Computed values

Task: estimate the r2SCAN meta-GGA result for cubic Fe1 Hf3 (space group Pm-3n) (remark: not the ground state).
Answer: formation energy per atom 0.19 eV per atom

Q: What does AM05 give for cubic ordered V3Ge0.5Sn0.5 (space group Pm-3) (at 6 GPa)?
A: The V/N is 13.5 Å3/atom.

Task: estimate the r2SCAN+rVV10 result for Cr2SbTe6 (space group P-31m).
Answer: theoretical band gap Eg 0.00 eV

Q: What does rev-vdW-DF2 give for trigonal ordered W0.25Mo0.75Se0.75Te1.25 (space group P3m1) (+3% biaxial strain in the (0001) plane)?
A: The V/N is 24.5 Å3/atom.

Q: What does r2SCAN meta-GGA give for monoclinic O8 Sr3 V2 (space group C2/m) (on the lattice of Ca3V2O8) (remark: doubtful: two programs disagree under PBEsol)?
A: The directional harmonic mean hole mass ⟨1/mh*⟩⁻¹ is 2.239 m_0.

Q: What does r2SCAN meta-GGA give for La3RuSn (space group Pm-3m) (at 1 GPa)?
A: The density of electronic states g(E) within roughly 0.2 eV on either side of the Fermi level is 0.503 states/eV per atom.

Task: estimate the SevenNet-0 (machine-learned potential) result for monoclinic Mg3 P2 (space group C2/m) (-0.8% biaxial strain in the (001) plane).
Answer: strain energy Es 0.932 meV/atom and mean biaxial stress (tension positive) -0.932 GPa

Task: estimate the vdW-DF3-opt2 result for monoclinic Br8 C10 (space group P21/c).
Answer: CBM effective mass 1.38 m_0

Q: What does SevenNet-l3i5 (machine-learned potential) give for tetragonal Ba2 F1 Lu1 O3 (space group P4/nmm)?
A: The B0 is 77 GPa.

Task: estimate the RPA@r2SCAN result for tetragonal Ag1 Al1 Se4 Si1 (space group I-4).
Answer: formation energy per atom -0.67 eV per atom

Q: What does GGA-PBEsol give for tetragonal As1 Bi1 Ga2 (space group I-42d)?
A: The V/N is 27.0 Å3/atom.

Task: estimate the r2SCANh result for rhombohedral Cd1 S1 (space group R3m) (at 3 GPa).
Answer: theoretical band gap Eg 2.30 eV
As measured, Cd1 S1 (wurtzite, P63mc) at ambient pressure has a band gap of 2.5 eV (bulk).

Task: estimate the r2SCAN meta-GGA result for PbZn4SSe4 (space group I-4m2).
Answer: directional harmonic mean hole mass ⟨1/mh*⟩⁻¹ 0.800 m_0

Q: What does GGA-PBEsol give for orthorhombic ordered In0.75Al0.25P0.5Sb0.5 (space group Amm2) (-2% uniaxial strain along [100])?
A: The strain energy Es is 2.671 meV/atom and the uniaxial stress (+ tensile, − compressive) is -1.501 GPa.

Task: estimate the GGA-PBEsol result for CaRhCoP2 (space group I-4m2).
Answer: density of electronic states g(E) within roughly 0.2 eV on either side of the Fermi level 0.630 states/eV per atom, near-EF spin polarization 12.15 % and maximum spin magnetic moment on a single atom 0.441 μ_B

Q: What does WC give for hexagonal Au2 Lu1 (space group P6/mmm)?
A: The theoretical band gap Eg is 0.00 eV.

Task: estimate the PET-MAD-S 1.6 (machine-learned potential) result for tetragonal Al5 S4 Si1 (space group I4/m).
Answer: V/N 16.8 Å3/atom

Task: estimate the r2SCAN meta-GGA result for trigonal Bi2 O6 U1 (space group P-3m1).
Answer: directional harmonic mean hole mass ⟨1/mh*⟩⁻¹ 1.407 m_0

Q: What does HSE06 hybrid DFT give for tetragonal Au2 Ge1 Mn1 Se4 (space group I-42m)?
A: The density of electronic states g(E) within roughly 0.2 eV on either side of the Fermi level is 0.009 states/eV per atom and the maximum spin magnetic moment on a single atom is 4.575 μ_B.

Q: What does HSEsol give for monoclinic ordered AgInS0.5Te1.5 (space group C2) (at 1.5 GPa)?
A: The theoretical Eg (direct) is 1.016 eV.

Q: What does r2SCAN meta-GGA give for orthorhombic Ge2 Sc7 Te2 (space group Imm2)?
A: The lattice parameter a is 4.005 angstrom, the cell length b is 13.90 angstrom, the c-axis length is 8.884 angstrom, the density is 4.803 g/cm^3, the mean nearest-neighbour distance is 2.801 angstrom and the distance from tellurium to the closest atom in its first coordination shell is 2.860 angstrom.

Q: What does HSE06 hybrid DFT give for ramsdellite TiO2 (space group Pnma) (+1.5% uniaxial strain along [010])?
A: The theoretical Eg (direct) is 4.224 eV, the directional harmonic mean hole mass ⟨1/mh*⟩⁻¹ is 1.566 m_0, the strain energy Es is 2.799 meV/atom and the uniaxial stress (+ tensile, − compressive) is 5.208 GPa.
In experiments on unstrained TiO2 (anatase, I41/amd), the smallest direct gap is 3.5 eV and the hole mass is 0.8 m_e.

Q: What does HISS give for orthorhombic Al3 Fe5 (space group Cmmm) (-0.75% uniaxial strain along [001]) (remark: doubtful: the cells may be in different spin or electronic states, so their differences needn't come from the stated change)?
A: The magnetic moment per atom is 1.54 Bohr magnetons per atom.

Q: What does r2SCAN meta-GGA give for W3Pb (space group Pm-3n)?
A: The density of electronic states g(E) within roughly 0.2 eV on either side of the Fermi level is 0.567 states/eV per atom.